Computed values

We ran HSE06 hybrid DFT on the (001) CaMgIn surface (space group Pnma) (4.4 Å film) and found that its computed VBM–CBM gap is 0.00 eV.
We ran r2SCAN meta-GGA on the Ag_Rh defect (site 2 of 3) in Sr₂Rh₄NiSb₃ (space group C222) (1 in 12) and found that its near-Fermi-level density of states (DOS, window half-width ≈ 0.4 eV) is 0.707 states/eV per atom, its electron spin polarization in an energy window around EF is -13.45 %, its M_tot per cell is 3.532 μB and its largest atomic spin magnetic moment is 0.872 μB.
When the Lu_Nb defect in monoclinic InNbO₄ (1 in 4) is calculated with r2SCAN meta-GGA, the computed largest spacing between adjacent energy levels near the Fermi level is 3.196 eV and the computed occupied-unoccupied gap is 0.143 eV.
We ran HSE06+D3(BJ) on a two-dimensional crystal of In₂SSeTe (space group Cm) (3 layers) and found that its near-Fermi-level density of states (DOS, window half-width ≈ 0.2 eV) is 0.058 states/eV per atom.
We ran rMS-RPBEl on the V_Pd× defect (site 3 of 5) in WPd₁₂In₃ (space group P4/mmm) (32-atom cell) and found that its near-Fermi-level density of states (DOS, window half-width ≈ 0.4 eV) is 0.516 states/eV per atom.
When ordered BeMg₂Te₁.₅SeS₀.₅ (space group Cm) is calculated with DFT (PBEsol), the computed VBM–CBM gap is 1.76 eV.
When the Ag_Zn× defect in Pd₉AgZn₂ (space group P4/mmm) (48-atom cell, from the pure elements) is calculated with DFT (PBEsol), the formation enthalpy is 1.19 eV.
We ran r2SCAN meta-GGA on the In_Mg defect in MgRh₂ (space group Fd3̄m) (1 in 8) and found that its near-Fermi-level density of states (DOS, window half-width ≈ 0.4 eV) is 0.893 states/eV per atom.
When a neutral Se vacancy (6-fold site) in a sheet of In3Se4 (28-atom cell) is calculated with DFT (PBEsol) (remark: doubtful), the work function Φ is 4.98 eV.
We ran DFT (PBEsol) on U4CoPt3Sn2 (space group Amm2) and found that its magnetization M is 0.62 μB per atom.
When Mn substituting for Ni in Sc3Ni2Ga (space group P4/mmm) (1 in 8) is calculated with r²SCAN+rVV10, the near-Fermi-level density of states (DOS, window half-width ≈ 0.4 eV) is 0.598 states/eV per atom.
When Pb substituting for Bi in Pt2BiSe3 (space group R-3m) (1 in 4) is calculated with HSE06+D3(BJ), the near-Fermi-level density of states (DOS, window half-width ≈ 0.4 eV) is 0.330 states/eV per atom.
When the I_Te defect (site 2 of 3) in HfPd₂Te₆ (space group P3̄m1) (1 in 24) is calculated with r²SCAN+D3(BJ), the a-axis length is 4.013 angstrom, the c is 17.62 angstrom, the average bond length at the dopant site (3 nearest neighbors) is 2.856 angstrom and the change in cell volume per atom is 1.278 %.
When the v_Rh× defect (14-fold site) in Mg₂VRh₅B₂ (space group P4/mbm) (40-atom cell, from the pure elements) is calculated with HSE06 hybrid DFT (remark: doubtful: it includes the strain energy of another functional's geometry), the formation enthalpy is 2.82 eV.
We ran HSE06 hybrid DFT on the V_Zn× defect (site 1 of 3) in Sr₅Zn₆ (space group Cmmm) (33-atom cell) and found that its near-Fermi-level density of states (DOS, window half-width ≈ 0.4 eV) is 0.711 states/eV per atom.
We ran DFT (PBEsol) on SrLaCo (space group Cmcm) and found that its V/N is 30.6 Å³ per atom.